## C16H14CoN2O5 in P-1
r²SCAN+rVV10 results
formation enthalpy: -0.33 eV atom⁻¹

## Ba2SrIrO6 in Fm-3m
DFT-r2SCAN results
formation enthalpy: -2.30 eV atom⁻¹

## V10Ge6B in P-31m
DFT-r2SCAN results
formation enthalpy: -0.47 eV atom⁻¹

## NiPd2 in Pnma
DFT-r2SCAN results
formation enthalpy: 0.01 eV atom⁻¹

## Ba2RhAs in Amm2
r²SCAN+rVV10 results
formation enthalpy: -0.83 eV atom⁻¹

## Ta2WMn in Pmma
DFT-r2SCAN results
formation enthalpy: -0.06 eV atom⁻¹

## Sr2CdBiSb in Cmc2_1
r²SCAN+rVV10 results
formation enthalpy: -0.96 eV atom⁻¹

## LaB2C in R-3m
DFT-r2SCAN results
formation enthalpy: -0.52 eV atom⁻¹

## NaSr3PdO6 in R-3c
DFT-r2SCAN results
formation enthalpy: -2.13 eV atom⁻¹

## Co3Ge2 in R-3m
DFT-r2SCAN results
formation enthalpy: -0.03 eV atom⁻¹

## Pd2PtTe6 in C2/m
r²SCAN+rVV10 results
formation enthalpy: -0.32 eV atom⁻¹

## Ag9Au2Zn in P4/mmm
DFT-r2SCAN results
formation enthalpy: -0.04 eV atom⁻¹